tetragonal P42/nmc HfO2 with Sr and Nb substituting 3.12% and 6.25% of the cations, respectively, zero stress, one Hf29Nb2SrO64 special quasirandom structure (SQS) / DFT-PBEsol (remark: not checked against measurements; the tetragonal cell is distorted, and is tetragonal only on average) / shortest edge of the pseudocubic cell 5.079 Å / middle edge of the pseudocubic cell 5.085 Å / longest edge of the pseudocubic cell 5.143 Å
reaction of H3PO4 with In(OH)F(H2O)–NHIn(OH)2(H2O) (model compound for InN) that cleaves the In–N linkage in aqueous solution, pathway with the entering group first bound to the metal, at 1 M etchant with 3 more explicit waters / r2SCAN-D4/SMD//B3LYP-D4 (remark: this method missed its lab check; the metal has fewer neighbors than in many solids, so may react far more easily than its film; the metal may hold too few waters; ωB97M-V's barriers on metals are below measured ones; forms with a further bridge, which can be much lower, were left out) / Gibbs energy barrier at 25 °C (largest rise from the reactants or any minimum reached first, even off the path) 73.7 kJ/mol / log10 of the Eyring rate per bond in s⁻¹ (25 °C, 1 mol/L of etchant) -0.1
Si3Ge (P-4m2) at a substitutional Tl doping level of 1.5×10²¹/cm³ (12.5% of Ge positions), ordered alloy supercell, periodic charge-neutral doping, pristine r2SCAN lattice constants, SOC not included / HSE06 on r2SCAN geometries (remark: this method missed its lab check) / optical effective mass (undoped host with as many holes in rigid bands) 0.375 m_e / unscreened plasma energy (undoped host with as many holes in rigid bands) 2.36 eV
hydroxylated monoclinic ZrO2(-111), with 4.5 bridging OH per nm², C atom (bonded to 3 H and C; C-C 1.52 Å) of intact adsorbed GaEt3, coverage 0.75 per nm² / r2SCAN on r2SCAN+rVV10 geometries (remark: a bond of the surface opens) / Bader charge of C (ground state) 0.00 e / Bader charge of C (with the core hole, counting its charge) -1.08 e / adsorbate's gain of Bader electrons with the core hole (which overstates the charge transfer) 0.11
intermediate of the gas-phase reaction Hf(CH3)2Cp2 + SiCl(OSiH3)3 → Hf(CH3)2CpCl + Si(OSiH3)3(cyclo[CHCHCHCHCH]), singlet, whose only reacting bonds are the old Hf-C and the new Si-C; second reactant: a molecular model of a chloride; surface modeled: silica / PW6B95-D3(BJ)//ωB97X-D3(BJ) (remark: not checked against measurements) / enthalpy at 298 K relative to the separated reactants 125.1 kJ/mol
molybdenum monocarbide (P-6m2), vacancy-mediated Pt diffusion, substitutional on the C site, paired with V_C / PBEsol on r2SCAN geometries (remark: not checked against measurements; the host rearranges differently round the pair and the lone vacancy) / solute-vacancy binding energy (positive if they attract) 1.07 eV
bare Al(111), ordered monolayer of the phosphonic acid C11H26NO3P (R-PO(OH)2 → RPO3H* + ½ H2, R = 11-aminoundecyl), 3.63 molecules per nm², 1 per cell / rev-vdW-DF2 / number of gauche bonds in the tails 0 per cell / mean number of bonds to the surface 2 per molecule / mean bond length from the molecule's O to the surface's Al 1.94 Å
non-crystalline In–Ga–Zn oxide with [In]:[Ga]:[Zn] = 3:1:1, O atom (bonded to 2 In and 1 Ga; 2.44 Å from the defect) at an O vacancy holding one H (charge -1; as H on metal; the missing O was bonded to 4 In; nearest metals In at 2.1 Å, In at 2.1 Å, In at 2.5 Å, In at 2.6 Å and In at 2.8 Å) / DFT-r2SCAN (remark: such values missed their lab check; a learned potential made the glass; it may ionize in a larger cell; metals trap two of the electrons, and in HSE06 such forms are almost never as stable as charge +1) / quadrupole coupling C_Q of ¹⁷O 4.95 MHz / field-gradient asymmetry η 0.43
adsorbate-free GaN(10-10), ordered monolayer of the alcohol C4H10O (R-OH → RO* + H*, R = butyl, H* on a surface anion), grafting density 2.43 molecules/nm², 2 per simulation cell / optB88-vdW on rev-vdW-DF2 geometries (remark: this kind of calculation missed its lab check; such changes were mostly too negative) / change in work function on coating (the step in the vacuum level, with no band bending) -0.50 eV
F-terminated α-cristobalite SiO2(101) (4.9 F nm⁻²), etch step (*O)SiF3 + ClF3(g) → *OClF2 + SiF4(g) (ClF3 breaking the last Si-O back bond; once the site has reacted with 2 HF), lateral cell size: 1.63 nm² / r2SCAN+rVV10 (remark: this method missed its lab check on barriers; a higher saddle may lie on the way; a lower path may exist; other bonds change too; the saddle may be that of another motion) / activation barrier (from the adsorbed state) 0.97 eV / transition-state energy (relative to the separated reactants) 0.46 eV / reverse barrier (from the adsorbed products) 0.93 eV / overall barrier (largest rise from any state to a later one, desorption included) 0.97 eV
Si0.5Ge0.5(100)-(2×1):Cl with one Cl per dimer atom, F atom (in FN; bonded to N) of reacted NF3 (split into FN (on Ge and Si), F (on Si) and F (on Ge)), surface concentration Γ = 0.82 nm⁻² / r2SCAN on r2SCAN+rVV10 geometries (remark: one random arrangement of the alloy; other products may be lower) / Bader charge of F (ground state) -0.38 e
clean AlSb(110), reaction P2(g) → P2* (adsorption of a growth species), 1.61 nm² cell / RPBE//r2SCAN+rVV10 (remark: not checked against measurements; includes a rearrangement of the surface) / adsorption energy (negative if bound) -0.57 eV
amorphous Ga-Zn mixed oxide with a molar Ga-to-Zn ratio of 1:1, Zn atom (bonded to 4 O; 3.97 Å from the defect) at interstitial H (charge +1; as a hydroxyl; nearest metals Ga at 2.4 Å, Zn at 2.6 Å, Ga at 3.2 Å, Zn at 3.4 Å and Zn at 3.6 Å) / DFT-r2SCAN (remark: such values missed their lab check; a learned potential made the glass; includes a lasting rearrangement of the glass) / quadrupole coupling C_Q of ⁶⁷Zn 21.1 MHz / field-gradient asymmetry η 0.39
β-Si3N4(0001) with 6.0 NH2 and 6.0 NH per nm², reaction N-H* + Ti(C5Me5)(OMe)3 → N-Ti(C5Me5)(OMe)2* + MeOH (first ligand exchange), 1.50 nm² cell / r2SCAN+rVV10 / H-O distance at the transition state (a bond that the reaction forms) 1.10 Å / Ti-N distance at the transition state (a bond that the reaction forms) 2.17 Å / N-H distance at the transition state (a bond that the reaction breaks) 1.44 Å / Ti-O distance at the transition state (a bond that the reaction breaks) 2.24 Å / lower bound on the transition state's imaginary frequency 558 cm-1
wurtzite BeO (P63mc), interstitial As, charge +3, no free-carrier scattering, 1e20 defects/cm³ / r2SCAN + T-matrix and Boltzmann transport (remark: this method missed its lab check on dopants that give free carriers; the defect's scattering is probably a little low) / mean phonon-defect scattering rate (3 THz) 17 ns⁻¹ / mean phonon-defect scattering rate (4 THz) 290 ns⁻¹ / mean phonon-defect scattering rate (6 THz) 190 ns⁻¹ / mean phonon-defect scattering rate (8 THz) 260 ns⁻¹ / mean phonon-defect scattering rate (12 THz) 270 ns⁻¹ / mean phonon-defect scattering rate (16 THz) 310 ns⁻¹
gas-phase abstraction Sc(acac)3 + H → Sc(CH3C(O)CHC(CH2)O)(acac)2 + H2, acac: acetylacetonate / ωB97X-D3(BJ) / reaction entropy at 298 K and 1 bar 28.7 J/(mol K) / zero-point contribution to the reaction enthalpy -8.6 kJ/mol
alpha-Al2O3 (R-3c), La on Al's site next to interstitial Cu, charge 0, spin 1/2, about C1 symmetry, nucleus: O with 4 Al at 1.85 to 1.99 Å, 2.4 Å from the atom with the most spin / r2SCAN on HSE06 geometries (remark: this charge is never the stable one; in a test radical the isotropic part was over 25% off the all-electron value) / isotropic ¹⁷O hyperfine coupling a -71.0 MHz / axial ¹⁷O hyperfine coupling b (A∥ = a + 2b) -8.10 MHz
gaseous GeMe3(NMe2), name: (dimethylamino)trimethylgermane / binary-encounter-Bethe (BEB) theory on G0W0 levels//ωB97X-D3(BJ) (remark: not checked against measurements) / total electron-impact ionization cross section at 70 eV 22.2 Å² / total electron-impact ionization cross section at 100 eV 21.3 Å² / total electron-impact ionization cross section at 200 eV 16.6 Å² / total electron-impact ionization cross section at 500 eV 9.55 Å² / total electron-impact ionization cross section at 1000 eV 5.74 Å²
otherwise H-covered diamond(111), reaction H(g) + F* → HF(g) (abstraction by a radical) at a surface C atom, a neighbouring C bears H, 0.88 nm² cell / transition-state theory on r2SCAN+rVV10 (remark: this method missed its lab check on barriers) / log10 of the rate of crossing the barrier in s⁻¹ (from the gas at 1 Torr, per free site, 700 °C) 2.6 / log10 of the rate of crossing the barrier in s⁻¹ (from the gas at 1 Torr, per free site, 900 °C) 3.2 / log10 of the rate of crossing the barrier in s⁻¹ (from the gas at 1 Torr, per free site, 1100 °C) 3.6
NH2/H-terminated Si(100)-(2×1) (one of each per dimer, all NH2 on the same side of the dimer row), reaction N-H* + Ti(NMe2)4 → N-Ti(NMe2)3* + HNMe2 (first ligand exchange), computational cell spanning 1.18 nm^2 / HSE06-D3(BJ)//r2SCAN+rVV10 (remark: its k-points omit Γ, so the gap may be too wide) / lowest unoccupied level of the slab (after the step, with any gaseous product gone, relative to vacuum) -2.40 eV
amorphous In-Ga-Zn oxide (In:Ga:Zn = 2:1:3), O atom (bonded to 1 In and 3 Zn; 3.15 Å from the defect) at an O vacancy holding one H (charge -1; as H on metal; the missing O was bonded to 2 In and 2 Zn; nearest metals Zn at 1.8 Å, Zn at 1.9 Å, In at 2.4 Å, In at 3.1 Å and Zn at 3.5 Å) / HSE06 on r2SCAN geometries (remark: such values missed their lab check; a learned potential made the glass; the structure isn't a minimum in HSE06; it may ionize in a larger cell; metals trap two of the electrons, and in HSE06 such forms are almost never as stable as charge +1) / quadrupole coupling C_Q of ¹⁷O -2.21 MHz
excess oxygen atom in a-Zr41Si11N48, average over simulation cells, zero-point energy not included / DFT-r2SCAN (remark: not checked against measurements; a most stable site has a host atom moved to another place, and a lower one may have been missed; the glass itself settled at a site, which makes this unsure; leaves out a cell with no converged saddle; for H in metallic glasses such barriers are mostly above the measured ones; a learned potential made the glass) / activation energy of diffusion 2.62 eV
rearrangement of adsorbed Ta(NH)I4 to adsorbed Ta(HI)NI3 on the N-terminated (10-11) surface of ε-TaN / harmonic transition-state theory on r2SCAN+rVV10//rev-vdW-DF2 (remark: the same calculation in rev-vdW-DF2 missed its lab check on barriers; the path's real top is probably higher; probably too high; only an estimate, as no saddle converged) / log10 of the forward rate constant in s⁻¹ (200 °C) -2.3 / log10 of the forward rate constant in s⁻¹ (300 °C) 0.7 / log10 of the forward rate constant in s⁻¹ (400 °C) 2.8 / log10 of the backward rate constant in s⁻¹ (300 °C) 11.0
T-phase (P4mm) PbZr0.5Ti0.5O3 (001) layer between two grounded V (001) contacts, 17 cation planes thick, ending in (Zr,Ti)O2, ordered alloy, bcc V strained to fit the film, abrupt single-domain model / r2SCAN+rVV10 (remark: not checked against measurements; the electrode is strained by up to 5.3%; carriers spilled into the film in r2SCAN+rVV10, so barriers and fields reflect a pinned band edge, not the interface) / out-of-plane polarization in the film's middle as a share of the bulk's 98 %
amorphous In-Ga mixed oxide with a molar In-to-Ga ratio of 1:5, O atom (bonded to 1 In and 3 Ga; to 1 In and 2 Ga without the defect; 3.89 Å from the defect) at an O vacancy (charge +2; the missing O was bonded to 3 Ga; nearest metals Ga at 2.1 Å, Ga at 2.3 Å, Ga at 2.7 Å, Ga at 2.7 Å and Ga at 3.8 Å) / DFT-r2SCAN (remark: not checked against measurements; a learned potential made the glass; without the cell's charged background, about 0.2 eV higher per unit of positive charge; with the core hole its sign may differ) / initial-state O 1s binding-energy shift (relative to its element's mean in the defect-free film) 0.16 eV / initial-state O 1s binding-energy shift (relative to the same atom without the defect) 0.21 eV
clean Nb(110), reaction SiH4 → SiH3* + H* (dissociative adsorption), 1.23 nm² simulation cell / rev-vdW-DF2//r2SCAN+rVV10 (remark: not checked against measurements) / reaction energy (from the separated reactants to the product) -2.41 eV / reaction energy (from the separated reactants to the product, at the best site found) -2.63 eV
Al(CH3)2 adsorbed on Al-terminated Al3Ti(110) precovered with 3.6 CH3CH(CH3)O per nm², 1.4 nm² cell / optB88-vdW//rev-vdW-DF2 (remark: the same calculation in rev-vdW-DF2 missed its lab check on clean surfaces; the layer rearranges into a higher form than its reference, and a lower one may exist; an adsorbed state may be short-lived) / formation energy (against Al(s), CH4(g) and H2(g)) 0.40 eV / change in adsorption energy from the clean surface (positive if weaker) 0.06 eV
one excess In atom in hydrogenated a-SiCN at 21 at.% H, averaged over the lowest-energy site in each cell / DD-PBE0 on r2SCAN geometries (remark: not checked against measurements; the glass is a bond-switching model; the guest binds to a flaw of the glass in some cells) / transition level above valence band (+3/+1) 0.98 eV
rutile titanium(IV) oxide, Ni-for-Ti substitution, charge -2, spin 1, about D2h symmetry, nucleus: Ni with 6 O at 2.04 to 2.05 Å, part of the defect and with the most spin / DFT-HSE06 / net spin on the atom (in its Voronoi cell) 1.729 electrons / net s spin on the atom (in its PAW sphere) 0.003 electrons / net p spin on the atom (in its PAW sphere) 0.001 electrons / net d spin on the atom (in its PAW sphere) 1.714 electrons
hafnium dioxide (Pca2_1), C-for-O substitution neighboring a Sc-for-Hf substitution, charge +2, at a 3-fold site of O, C1 symmetry, local vibrational mode: the highest of 2 / RPBE at r2SCAN's lattice (remark: its lab check passed, but had no case like this) / harmonic wavenumber 1055 cm-1
decomposition of Al(CH3)2Cl* to Al(CH3)2* + Cl* over aluminum-terminated Al3Ta(110) with preadsorbed bromine (7.2 atoms/nm²), periodic surface cell of 1.4 square nanometres / harmonic transition-state theory on rev-vdW-DF2 (remark: this method missed its lab check on clean surfaces' barriers; the surface itself rearranges; the layer rearranges into a lower form than its reference; the layer has a lower arrangement that the search missed; counts from the reactant's rearranged layer; may include a further rebuilding of the surface; may be too fast, as any rise to the separated fragments isn't counted) / log10 of the forward rate constant in s⁻¹ (200 °C) 6.4 / log10 of the forward rate constant in s⁻¹ (300 °C) 7.5 / log10 of the forward rate constant in s⁻¹ (400 °C) 8.3
amorphous In-Zn oxide (In:Zn = 1:2), O atom (of a hydroxyl; neighbours Zn at 1.88 Å (which has 4 O), In at 2.13 Å (5 O); H at 1.016 Å; 1.02 Å from the defect) at interstitial H (charge +1; as a hydroxyl; nearest metals Zn at 2.3 Å, In at 2.7 Å, Zn at 2.8 Å, In at 2.9 Å and Zn at 3.0 Å), 1 eV broadening, energy scale calibrated to ZnO's measured peak / r2SCAN with half a core hole (remark: not checked against measurements; a learned potential made the glass; includes a lasting rearrangement of the glass) / peak cross-section of the O K-edge absorption (1st of 3 peaks) 0.79 Mb / peak cross-section of the O K-edge absorption (2nd of 3 peaks) 1.15 Mb / peak cross-section of the O K-edge absorption (3rd of 3 peaks) 0.71 Mb